clean ruthenium (0001) surface, reaction SiMe2(nOct)(NMe2) → C12H28NSi* + H* (by C-H scission; SiMe2(nOct)(NMe2) = (dimethylamino)dimethyl(octyl)silane), A = 1.57 nm² per cell | optB88-vdW//r2SCAN+rVV10 (remark: r2SCAN+rVV10 missed its lab check on barriers; crowded by its periodic images) | activation barrier (from the adsorbed state): 0.46 eV | transition-state energy (relative to the separated reactants): -1.59 eV
clean Si(001)-2x1 with its in-plane lattice constant changed by +1.5%, reaction As (second layer) + Si (top layer) → As (top layer) + Si (second layer) (direct exchange between the top two layers; the two bonded atoms swap places directly, with no adatom or vacancy to help), A = 2.44 nm² per surface cell | r2SCAN+rVV10 (remark: not checked against measurements; a bare dimer is flat rather than buckled in some state; its electronic state is in doubt; on this stretched face a flat dimer may be lower) | activation barrier: 1.12 eV | reverse barrier: 2.04 eV
amorphous HfO2 with 6.7×10¹⁴ OH/cm², reaction C3H7Cl2Si* + H* → C3H8 + Cl2Si* at a full inhibitor layer of trichloro(propyl)silane (bound by Si(nPr)Cl3 + H* → SiC3H7Cl2* + HCl; 2.5 per nm²), A = 1.19 nm² per cell | HSE06-D3(BJ)//r2SCAN+rVV10 (remark: r2SCAN+rVV10 missed its lab check on layers' densities and losses; a lower path may exist; one patch of a glass that a learned potential made) | activation barrier: 2.53 eV
AlN(0001) with every outermost Al atom capped, 75% by NH2 and 25% by NH3, reaction N-H* + MoOCl4 → N-MoOCl3* + HCl, A = 1.00 nm² per cell | HSE06-D3(BJ)//r2SCAN+rVV10 (remark: r2SCAN+rVV10 missed its lab check on barriers; an electron probably moves on adsorption; its electronic state is in doubt; other bonds change too; the adsorbed molecule is an ion; the polar slab has an unscreened field) | activation barrier (from the adsorbed state): 0.69 eV
bare Mo(110), reaction SiMe(NMe2)3 → SiMe(NMe2)2* + NMe2* (SiMe(NMe2)3 = tris(dimethylamino)(methyl)silane), 1.12 nm² cell | r2SCAN+rVV10 (remark: this method missed its lab check on barriers; the saddle may be that of another motion) | activation barrier (from the adsorbed state): 0.05 eV | transition-state energy (relative to the separated reactants): -1.69 eV | largest barrier from a minimum on the path itself: 0.34 eV
fluorinated α-Al2O3(0001) with 10.2 F/nm², ligand transfer F* + Hhfac → hfac* + HF, which hands hfac to a top Al atom (originally bonded to 2 O and 2 F), surface area of 1.37 nm² per cell | HSE06-D3(BJ)//r2SCAN+rVV10 (remark: r2SCAN+rVV10 missed its lab check on barriers; the starting site has a lower form) | activation barrier (from the adsorbed state): 0.77 eV | transition-state energy (relative to the separated reactants): -0.37 eV | reverse barrier (from the adsorbed products): 0.29 eV | overall barrier (largest rise from any state to a later one, desorption included): 0.77 eV
amorphous Si3N4 with 4.3 NH2 and 4.3 NH per nm², reaction N-H* + SiHCl3 → N-SiCl3* + H2, 1.16 nm² cell | rev-vdW-DF2//r2SCAN+rVV10 (remark: r2SCAN+rVV10 missed its lab check on barriers; includes a surface proton's move; its edge-sharing tetrahedra may be unusually reactive; one patch of a glass that a learned potential made; other bonds change too; the slab has a lower form) | activation barrier (from the adsorbed state): 0.93 eV
OH-terminated α-cristobalite SiO2(101), 4.9 single SiOH/nm², reaction O-Hf(NEtMe)3* + H2O + H2O → O-Hf(NEtMe)2(OH)* + HNEtMe + H2O (co-reactant's ligand exchange; following O-H* + Hf(NEtMe)4 → O-Hf(NEtMe)3* + HNEtMe; the grafted Hf is bonded to one O and one OH of the surface), A = 1.63 nm² per surface cell | HSE06-D3(BJ)//r2SCAN+rVV10 (remark: r2SCAN+rVV10 missed its lab check on barriers) | activation barrier (from the adsorbed state): 0.48 eV | transition-state energy (relative to the separated reactants): -0.77 eV | reverse barrier (from the adsorbed products): 0.65 eV | overall barrier (largest rise from any state to a later one, desorption included): 1.07 eV
amorphous MoO3 with 4.1 OH per nm² (a model of molybdenum's native oxide), reaction O-H* + Ru(tmm)(CO)3 → O-Ru(CO)3(tmm·H)* (Ru(tmm)(CO)3 = tricarbonyl(trimethylenemethane)ruthenium) at a full inhibitor layer of (dimethylamino)trimethylsilane (bound by SiMe3(NMe2) + H* → SiC3H9* + C2H7N; 2.7 per nm²), less one molecule per cell,, 1.46 nm² cell | r2SCAN+rVV10 (remark: not checked against measurements; a structure isn't fully relaxed; from a constrained structure, not a true saddle; one patch of a glass that a learned potential made) | activation barrier (from the adsorbed state): 0.79 eV
clean iridium (111) surface, reaction aniline → C6H6N* + H* (by C-H scission), A = 1.02 nm² per cell | RPBE//r2SCAN+rVV10 (remark: r2SCAN+rVV10 missed its lab check on barriers) | activation barrier (from the adsorbed state): 1.20 eV | transition-state energy (relative to the separated reactants): 0.93 eV
Au(111) with 0.9 Cl per nm² on its terrace, etch step *AuCl2 + *Cl → AuCl3(g) (the Au is an adatom, and takes Cl from the terrace), 1.16 nm² cell | rev-vdW-DF2//r2SCAN+rVV10 (remark: not checked against measurements; no saddle was found) | activation barrier: 3.40 eV
bare Ge(100), with buckled dimers (p(2×2)), reaction SiH3Me → SiH2Me* + H* (SiH3Me = methylsilane), 1.28 nm² cell | rev-vdW-DF2//r2SCAN+rVV10 (remark: r2SCAN+rVV10 missed its lab check on barriers; a lower path may exist) | activation barrier (from the adsorbed state): 0.71 eV | transition-state energy (relative to the separated reactants): 0.30 eV
clean AlAs(110), reaction Be (adatom) + Al (top layer) → Be (top layer) + Al (adatom) (an adatom's exchange into the top layer), 1.36 nm² cell | rev-vdW-DF2//r2SCAN+rVV10 (remark: not checked against measurements) | activation barrier: 0.45 eV | reverse barrier: 0.77 eV
otherwise Br-terminated Si(001)-(2×1), reaction SiH3CH3(g) → SiH2CH3* + H* (dissociative adsorption) at the two atoms of one dimer (bare Si and bare Si), A = 2.36 nm² per surface cell | r2SCAN+rVV10 (remark: this method missed its lab check on barriers) | activation barrier (from the adsorbed state): 0.28 eV | transition-state energy (relative to the separated reactants): -0.49 eV | reverse barrier: 1.97 eV
otherwise clean Si0.75Ge0.25(001)-2×1, reaction H* + H* → H2(g) (recombinative desorption) at the two atoms of one dimer (Si-H and Si-H), 2.41 nm² cell | HSE06-D3(BJ)//r2SCAN+rVV10 (remark: r2SCAN+rVV10 missed its lab check on barriers; one random arrangement of the alloy) | activation barrier: 2.42 eV | reverse barrier (from the adsorbed products): 0.52 eV
amorphous Ta2O5 with 4.7×10¹⁴ OH/cm², reaction O-H* + MoCl5 → O-MoCl4* + HCl at a full inhibitor layer of bis(dimethylamino)dimethylsilane (bound by SiMe2(NMe2)2 + H* → SiC4H12N* + C2H7N; 3.1 per nm²), less one molecule per cell,, A = 1.27 nm² per cell | optB88-vdW//r2SCAN+rVV10 (remark: not checked against measurements; an unconfirmed saddle; one patch of a glass that a learned potential made; other bonds change too; the adsorbed precursor is ionized, so this holds only at about one per cell; the slab has a lower form) | activation barrier (from the adsorbed state): 0.30 eV
adsorbate-free TiN(100), reaction SiMe3Cl → SiMe3* + Cl* (dissociative adsorption), A = 1.16 nm² per surface cell | rev-vdW-DF2//r2SCAN+rVV10 (remark: r2SCAN+rVV10 missed its lab check on barriers; its electronic state is in doubt) | activation barrier (from the adsorbed state): 0.90 eV | transition-state energy (relative to the separated reactants): 0.33 eV | reverse barrier: 0.98 eV | overall barrier (largest rise from any state to a later one): 0.90 eV
H/4H-SiC(000-1) at a coverage of one H on every surface C site, etch step (*Si)3CH + H2O(g) → (*Si)3C(OH) + H2(g) (H2O replacing H), simulation cell of 0.98 nm² | HSE06-D3(BJ)//r2SCAN+rVV10 with a ωB97M-V cluster correction (remark: r2SCAN+rVV10 missed its lab check on barriers; a lower path may exist; on the hexagonally stacked one of this polytype's two terraces) | activation barrier (from the adsorbed state): 4.84 eV | transition-state energy (relative to the separated reactants): 4.69 eV | reverse barrier (from the adsorbed products): 3.24 eV | overall barrier (largest rise from any state to a later one, desorption included): 4.84 eV
wurtzite-type CoO(0001) surface with a bridging OH coverage of 5.7 nm⁻² (model of the native oxide of Co), reaction Ru(EtCp)2 → C14H17Ru* + H* (by C-H scission, and then H2O leaves to the gas, taking the surface's OH with it; Ru(EtCp)2 = bis(ethylcyclopentadienyl)ruthenium), A = 1.40 nm² per cell | HSE06-D3(BJ)//r2SCAN+rVV10 (remark: r2SCAN+rVV10 missed its lab check on barriers; an approximate top, which may be no true saddle; other bonds change too) | activation barrier (from the adsorbed state): 0.94 eV | transition-state energy (relative to the separated reactants): -0.06 eV
otherwise clean GaAs(111)A-2×2, reaction AsH3(g) + CH3* → AsH2* + CH4(g) (exchange with a surface group; the molecule's H atom bonds to the surface group's C atom, and the rest of the molecule stays on the surface) at a surface Ga atom, a neighbouring As bears H, 1.66 nm² cell | rev-vdW-DF2//r2SCAN+rVV10 (remark: not checked against measurements) | activation barrier (from the adsorbed state): 1.00 eV | transition-state energy (relative to the separated reactants): 0.61 eV | reverse barrier (from the adsorbed products): 1.67 eV
clean Si(001)-2×1, reaction SiHCl(g) → SiHCl* (addition to dangling bonds; the Si atom bridges the two sites) at neighbouring atoms of two dimers in one row (bare Ge and bare Ge), 2.36 nm² cell | r2SCAN+rVV10 (remark: this method missed its lab check on barriers; a state with two lone dangling bonds may have a lower, spin-polarized form; no saddle was found) | activation barrier (from the start of the path): 0.00 eV
hydroxylated (-111) surface of monoclinic ZrO2, with 4.5 bridging OH groups per nm², reaction HfI4 → HfI3* + I*, A = 1.33 nm² per cell | HSE06-D3(BJ)//r2SCAN+rVV10 (remark: r2SCAN+rVV10 missed its lab check on barriers; includes a rearrangement of the surface) | activation barrier (from the adsorbed state): 0.47 eV
silicon oxycarbide (amorphous, 9 at% C, 0 at% H, model formula Si42C10O64), reaction Si-O + H2O → Si-OH + H-O of one molecule with one Si-O bond, one bond chosen as representative, 1.63 Å long, coordination 3 O + 1 C at the attacked Si and 2 Si at the leaving O, angle at that O 139° | rev-vdW-DF2 on r2SCAN+rVV10 geometries (remark: barely checked against measurements; the glass is a bond-switching model; other bonds change too; probably about 0.2 eV too low, to judge by coupled cluster on molecules; the highest of 3 saddles; includes the molecule's move from another atom, where it may react more easily) | activation barrier (from the molecule's lowest state beside the bond): 1.36 eV
a-MgAl2O4, reaction Al-O + H2O → Al-OH + H-O of one molecule with one Al-O bond, one bond selected for low E_TS, r = 1.83 Å, CN(attacked Al) = 4 O, CN(leaving O) = 3 Al, θ(Al–O–Al) = 112° and 131° relative to the bond | rev-vdW-DF2 on r2SCAN+rVV10 geometries (remark: barely checked against measurements; a learned potential made the glass; other bonds change too; probably about 0.2 eV too low, to judge by coupled cluster on molecules; the search is unsure in glasses with a metal) | activation barrier (from the molecule's lowest state beside the bond): 0.17 eV